We ran DFT-r2SCAN on Hg12Cd11NiO24 (C2/m) (remark: the magnetic order is undecided) and found that its magnetic moment is 0.04 μB/atom. We ran r²SCAN+rVV10 on Sc4GeS2 (Cmcm) and found that its magnetic moment is 0.00 μB/atom.